First-principles data

With r2SCAN+D3(BJ), we obtain for a neutral Ir interstitial in Mg4La2IrCu (space group Amm2) (24-site supercell, all Δμ = 0 relative to the elemental phases) (remark: doubtful: it includes the strain energy of another functional's geometry) a ΔEf of -0.4 eV.
With r2SCAN+SOC, we obtain for a neutral Sb vacancy (next to 10 Ti) in Ti10PdSb5 (space group C2) (32-atom cell, from the pure elements) (remark: doubtful: it includes the strain energy of another functional's geometry) a ΔEf of 4.3 eV.
Calculations on neutral antisite Pd on the Sr sublattice in BaSrMgPd (space group R3m) (28-site supercell, all Δμ = 0 relative to the elemental phases) with LDA (remark: doubtful: it includes the strain energy of another functional's geometry) yield a ΔEf of 1.0 eV.
Calculations on a neutral Ti vacancy (site 3 of 3) in ZrTi2N3 (space group P-3m1) (48-atom cell, from the pure elements) with PET-OMAD-S (machine-learned potential) yield a ΔEf of 4.2 eV.
Calculations on a neutral Si-site vacancy (6-fold site) in HfIr6Si4 (space group P-6m2) (33-site supercell, all Δμ = 0 relative to the elemental phases) with r²SCAN yield a ΔEf of 2.9 eV.
With PET-OMAD-S (machine-learned potential), we obtain for a neutral Hf-site vacancy in Y2HfN3 (space group I4/mmm) (30-site supercell, all Δμ = 0 relative to the elemental phases) a ΔEf of 3.5 eV.
With PET-OMAD-S (machine-learned potential), we obtain for a neutral Sr-site vacancy in SrHfB2C2 (space group P-3m1) (24-site supercell, all Δμ = 0 relative to the elemental phases) a ΔEf of -0.8 eV.
Calculations on a neutral Ge vacancy (site 1 of 7) in SnGe (space group R3m) (42-atom cell, Sn-rich) with HSE06 (remark: doubtful: it includes the strain energy of another functional's geometry) yield a ΔEf of 2.6 eV.